a-InGaZnO4 (cooling rate 270 K/ps), Ga atom (with a share of the trapped electrons; neighbours O at 1.86, 1.95 and 1.98 Å; nearest metal Ga at 2.45 Å; 1.48 Å from the defect) at an O vacancy (charge 0; the missing O was bonded to 1 In and 2 Ga; nearest metals Ga at 1.4 Å, Ga at 1.5 Å, In at 2.3 Å, In at 3.3 Å and In at 3.7 Å)
functional: HSE06 on r2SCAN geometries
remark: such values missed their lab check; a learned potential made the glass; includes a lasting rearrangement of the glass
⁷¹Ga quadrupole coupling C_Q (eQV_zz/h): -35.5 MHz
asymmetry parameter η of the electric field gradient tensor: 0.10